First-principles data

At the r2SCAN with HSE06 band edges level, interstitial Ti in TiGeO4 in Cmmm (remark: further charges may be stable) shows a number of unpaired electrons (q = +4) of 0.00 and a number of unpaired electrons (q = +3) of 1.
At the r2SCAN with HSE06 band edges level, N_O in MgSeO4 in #62 (Wyckoff position 4c at (0.12, 0.25, 0.79)) shows a number of unpaired electrons (q = +3) of 0.00, a number of unpaired electrons (q = +2) of 1, a number of unpaired electrons (q = +1) of 0.00, a number of unpaired electrons (q = 0) of 1 and a number of unpaired electrons (q = -1) of 0.00.
According to r2SCAN with HSE06 band edges, N vacancy in γ-Ge3N4 in Fd-3m has a number of unpaired electrons (q = +3) of 0.00, a number of unpaired electrons (q = +2) of 1, a number of unpaired electrons (q = +1) of 0.00, a number of unpaired electrons (q = 0) of 1 and a number of unpaired electrons (q = -1) of 0.00.
According to r2SCAN+rVV10 with HSE06 band edges, Te_Cd in HgCdTe2 in #156 (remark: further charges may be stable) has a number of unpaired electrons (q = +1) of 1 and a number of unpaired electrons (q = 0) of 0.00.